Calculations on a neutral vacant C site (Va_C) in hexagonal titanium(IV) carbide (space group P63/mmc) (C-rich limit, 32-atom supercell) with PET-OMat-S (machine-learned potential) yield a ΔEf of 1.60 eV.
With DFT-PBEsol, we obtain for monoclinic SnGe2Te3 (space group Cm) a formation enthalpy of -0.15 eV/atom.
With DFT-PBE, we obtain for tetragonal RbNiFeAs2(100) surface (space group I-4m2) (7.6 Å thick layer) (remark: doubtful) a specific surface energy of 0.77 J/m^2.
With PET-MAD-S 1.6 (machine-learned potential), we obtain for I substituting for Se in a sheet of GeSb2SeTe3 (1 in 4) a substitution energy of -0.51 eV.
Calculations on tetragonal copper cadmium germanium selenide with DFT-r2SCAN yield a cell parameter a of 5.774 Å and a c-axis length of 11.08 Å. Measurements on it find a = 5.749, c = 11.056 Å (stannite, 300 K).
With DFT-PBEsol, we obtain for orthorhombic FeNiB2(010) surface (space group Pmc21) (3.9 Å thick layer) (remark: doubtful) a mean nearest-neighbour distance of 1.862 Å, a film thickness (nucleus to nucleus) of 2.662 Å and a shortest interatomic distance of 1.717 Å.
Calculations on tetragonal CaPbMo2O8 (space group I-4) with SCAN yield a calculated largest gap near EF of 3.074 eV and a calculated energy gap between occupied and unoccupied states of 3.074 eV.
Calculations on the (010) surface of TiO2 (space group Pnma) (9.4 Å film) with DFT-HSE06 yield a calculated band-gap energy of 4.42 eV. Experimentally, bulk TiO2 (anatase, I41/amd) has a band gap of 3.2 eV (bulk value).